{"compound": "tetragonal (P42/nmc) Hf0.5Zr0.5O2 with Sc on 12.5% of the cation sites and compensating vacancies on 3.12% of the O sites", "system": "clamped to the polar phase's (111) plane at 0% biaxial strain, in its own lowest orientation, one quasi-random Hf14Zr14Sc4O62 cell", "method": "DFT (LDA)", "remark": "the same calculation in r2SCAN+rVV10 missed its lab check", "⟨ε^S⟩, static relative permittivity": 39.7, "static permittivity normal to the film at fixed strain, with its fourfold axis at about 55° to the film's normal": 36.6, "ε_min^S (static, smallest principal value)": 21.5, "intermediate principal static κ at fixed strain": 43.3, "largest principal static dielectric constant at fixed strain": 54.3}